Computed values

YGa3Br6 (space group R3)
functional: r2SCAN+rVV10
ρ: 3.87 g/cm3
E_compound − E_competing phases: 113 meV per atom
E_coh per atom: 3.34 eV atom⁻¹

orthorhombic Ba(BrO3)2 (barium bromate) (space group Fdd2)
functional: DD-r2SCANH with spin-orbit coupling
calculated E_g: 8.16 eV

cubic La2Mg3Al (space group P4332)
functional: r2SCAN
total magnetic moment per atom: 0.00 μB per atom

orthorhombic BaRh (space group Pnma)
functional: r2SCAN
ρ: 6.62 g/cm3
E_compound − E_competing phases: 5 meV per atom
E_coh per atom: 3.95 eV atom⁻¹
D(E_F): 0.44 per eV per atom

LaPd (space group Pm-3m), (210) surface
functional: PBE
remark: perhaps lowered by a distortion
surface energy γ: 0.84 J/m²

(01-12)-oriented rhombohedral RaNi12B6 surface (space group R-3m), spin-restricted
functional: r2SCAN
surface energy γ: 1.90 J/m²

hexagonal ThNi5 (space group P6/mmm)
functional: r2SCAN
total magnetic moment per atom: 0.23 μB per atom

trigonal TcPt3B (space group P3m1)
functional: r2SCAN
volume per atom: 13.4 Å^3/atom

Al2TeO6 (space group Fddd)
functional: r2SCAN+rVV10
volume per atom: 10.6 Å^3/atom

triclinic Li6Al2SiO8 (space group P1)
functional: a learned potential, on a structure that the potential relaxed and DFT didn't
MLIP-relaxed volume (no DFT relaxation): 9.76 Å^3/atom
MLFF formation energy E_form of the MLFF-optimised structure without DFT re-optimisation: -2.824 eV atom⁻¹
MLIP energy above competing phases (MLIP-relaxed structure, no DFT relaxation): 65 meV per atom

rhombohedral BSe (boron monoselenide) (space group R-3m)
functional: HSE06
calculated E_g^dir: 3.94 eV

MgCd3Cl8 (space group R-3m)
functional: r2SCAN
enthalpy of formation: -1.57 eV atom⁻¹